Formula  Space group  Case  Method  Remark  Result
monoclinic Ca3V2O8  C2/m  tellurium at the vanadium position, 1 in every 8 substituted  r2SCAN+rVV10  -  total magnetic moment per cell 1 μ_B; maximum site-projected spin moment 0.309 μ_B
orthorhombic MgLaNO  Pca21  neutral magnesium on the lanthanum site, 32-atom supercell  r2SCAN+D4  doubtful: the moment doesn't fit the electron count, so bands are partly filled on this k-mesh  total magnetic moment per cell 0.778 μ_B; maximum site-projected spin moment 0.194 μ_B
monoclinic WMoO6  Pm  chlorine at the oxygen position (site 1 of 6), 1 in every 24 substituted  rev-vdW-DF2  doubtful  total magnetic moment per cell 0.111 μ_B; maximum site-projected spin moment 0.030 μ_B
tetragonal Cs4TeHI  I4mm  neutral cesium vacancy (next to 1 H), 35-atom supercell  r2SCAN+D3(BJ)-ATM  -  total magnetic moment per cell 1 μ_B; maximum site-projected spin moment 0.214 μ_B
Rb2UO4  I4/mmm  neutral Rb vacancy, 35-atom cell  DFT-r2SCAN  doubtful: the moment doesn't fit the electron count, so bands are partly filled on this k-mesh  total magnetic moment per cell 0.703 μ_B; maximum site-projected spin moment 0.036 μ_B
monoclinic Hf3PtSe8  C2/m  neutral selenium vacancy (site 3 of 4), 36-atom supercell  DFT-r2SCAN  doubtful  total magnetic moment per cell 0.222 μ_B; maximum site-projected spin moment 0.085 μ_B
orthorhombic Cs2As3  Fmmm  neutral native arsenic interstitial, 30-atom supercell  Hartree-Fock  doubtful: a hybrid seldom loses a moment, so this one has probably kept a false state from its start  total magnetic moment per cell 0.000 μ_B; maximum site-projected spin moment 0.003 μ_B
alpha′-Ga2S3  Cc  tantalum at the gallium position (site 2 of 2), 1 in every 12 substituted  DFT-PBEsol  -  total magnetic moment per cell 2 μ_B; maximum site-projected spin moment 0.754 μ_B
monoclinic AgVF6  C2/m  neutral silver vacancy, 32-atom supercell  mBEEF  -  total magnetic moment per cell 1 μ_B; maximum site-projected spin moment 0.286 μ_B
rhombohedral NaGeP  R3m  neutral phosphorus vacancy, 48-atom supercell  DFT-PBEsol  doubtful  total magnetic moment per cell 0.500 μ_B; maximum site-projected spin moment 0.036 μ_B
half-Heusler TiPtGe  -  tungsten at the titanium position, 1 in every 8 substituted  DFT-PBEsol  doubtful: the moment doesn't fit the electron count, so bands are partly filled on this k-mesh  total magnetic moment per cell 1.571 μ_B; maximum site-projected spin moment 0.570 μ_B
alpha-CaF2  -  niobium at the calcium position, 1 in every 8 substituted  DFT-PBEsol  -  total magnetic moment per cell 1 μ_B; maximum site-projected spin moment 0.656 μ_B
Li2CuO2  C2/m  S substituting for O, 1 in 12  optPBE-vdW  doubtful: the moment doesn't fit the electron count, so bands are partly filled on this k-mesh  total magnetic moment per cell 5.424 μ_B; maximum site-projected spin moment 0.543 μ_B
stannite Cu2ZnSiTe4  I-42m  Nb substituting for Zn, 1 in 4  r2SCAN+D3(BJ)-ATM  doubtful: the moment doesn't fit the electron count, so bands are partly filled on this k-mesh  total magnetic moment per cell 1.148 μ_B; maximum site-projected spin moment 0.941 μ_B
cubic Rb2CdNiF6  Fm-3m  copper at the nickel position, 1 in every 4 substituted  TM  not the ground state  total magnetic moment per cell 7 μ_B; maximum site-projected spin moment 1.724 μ_B
tetragonal BaZrO3  I4/mcm  silicon at the oxygen position (4-fold site), 1 in every 24 substituted  DFT-PBEsol  -  total magnetic moment per cell 2 μ_B; maximum site-projected spin moment 0.696 μ_B
Na3GaF6  R-3  Ge substituting for Ga, 1 in 4  BEEF-vdW  -  total magnetic moment per cell 1 μ_B; maximum site-projected spin moment 0.371 μ_B
monoclinic Cd3HgSe4  Pm  gold at the cadmium position (site 1 of 3), 1 in every 12 substituted  DFT-HSE06  doubtful  total magnetic moment per cell 1.002 μ_B
rhombohedral Cd5HgSbSe5  R3  small pair separation  r2SCAN+D3(BJ)-ATM  doubtful  total magnetic moment per cell 0.125 μ_B; maximum site-projected spin moment 0.032 μ_B
orthorhombic La2Te3MoO12  Pnma  antimony at the tellurium position (6-fold site), 1 in every 12 substituted  PBEsol+SOC  -  total magnetic moment per cell 0.999 μ_B; highest atom-resolved orbital moment mL in absolute value 0.005 μ_B
pyrite-type SiN2  -  copper at the silicon position, 1 in every 8 substituted  vdW-DF2  -  total magnetic moment per cell 1 μ_B; maximum site-projected spin moment 0.374 μ_B
monoclinic wolframite ScNbO4  -  zinc at the scandium position, 1 in every 8 substituted  TASK  -  total magnetic moment per cell 1.003 μ_B; maximum site-projected spin moment 0.090 μ_B
Bi2Sb4SeTe8  -  neutral Se-on-Sb antisite (site 3 of 4) in a sheet, 30-atom cell  DFT-r2SCAN  doubtful  total magnetic moment per cell 0.333 μ_B; maximum site-projected spin moment 0.069 μ_B
trigonal Hf2S3Se  P3m1  arsenic at the sulfur position (site 1 of 6), 4.17% As doping  rVV10  doubtful  total magnetic moment per cell 0.333 μ_B; maximum site-projected spin moment 0.090 μ_B